Simulation summary

At the ωB97M-V//ωB97X-D3(BJ) level, the gas-phase protolysis Ti(OH)F3 + H2O → Ti(OH)2F2 + HF (remark: this method missed its lab check on activation energies; the saddle lies below the separated products) shows an activation enthalpy at 298 K relative to the separated reactants on the singlet surface of 31.5 kJ mol⁻¹.